{"formula": "(110)-oriented intermetallic ScZrRuGa surface", "sg": "P4mm", "case": "4.6 Å thick", "xc": "DFT-PBEsol", "electron work function [eV]": 3.9}
{"formula": "(11-20)-oriented ordered W0.25Mo0.75Ru surface", "sg": "P-6m2", "case": "6.9 Å thick", "xc": "DFT-r2SCAN", "electron work function [eV]": 4.1}
{"formula": "(11-20)-oriented intermetallic LaY4Al2 surface", "sg": "R-3m", "case": "8.0 Å thick", "xc": "DFT-HSE06", "electron work function [eV]": 3.4}
{"formula": "Al", "case": "(10-11) film, about 11 Å thick, with In for the outermost Al", "xc": "BEEF-vdW", "electron work function [eV]": 4.1}
{"formula": "Pd7Ag2", "case": "(10-11) film, about 11 Å thick ({311} on the underlying cubic axes), with Li for the outermost Ag", "xc": "DFT-r2SCAN", "electron work function [eV]": 4.3}
{"formula": "(10-10)-oriented intermetallic La2Cu3Al surface", "sg": "P6_3/mmc", "case": "9.6 Å thick", "xc": "vdW-DF3-opt1", "electron work function [eV]": 2.6}
{"formula": "hafnium nickel phosphide (HfNiP)", "sg": "P6_3/mmc", "case": "(11-20) surface plane, 3.7 Å thick", "xc": "DFT (LDA)", "electron work function [eV]": 4.5}
{"formula": "(110)-oriented intermetallic ScHf4Zn5 surface", "sg": "P4/mmm", "case": "4.6 Å thick", "xc": "DFT-HSE06", "electron work function [eV]": 4.0}
{"formula": "(110)-oriented intermetallic Sc4ZrZn surface", "sg": "P4/mmm", "case": "9.1 Å thick", "xc": "r²SCAN+D3(BJ)-ATM", "electron work function [eV]": 3.1}
{"formula": "(110)-oriented intermetallic Zr3Mn2Au surface", "sg": "P4/mmm", "case": "4.5 Å thick", "xc": "DFT-PBEsol", "electron work function [eV]": 3.5}
{"formula": "(10-11)-oriented intermetallic YTi6Sn4 surface", "sg": "R-3m", "case": "14.5 Å thick", "xc": "DFT (LDA)", "electron work function [eV]": 4.0}
{"formula": "Ba5ZnIn2", "case": "(010) film, about 7 Å thick (on the ordered crystal's own axes)", "xc": "DFT-r2SCAN", "electron work function [eV]": 2.1}